Simulation summary

Within LDA, fluorite-type cobalt disilicide (space group Fm3̄m, #225) (at 2 GPa) is found to have a density of states within about 0.2 eV of the Fermi energy of 0.339 states/eV per atom and an avg. Fermi velocity vF of 7.506 10⁵ m/s.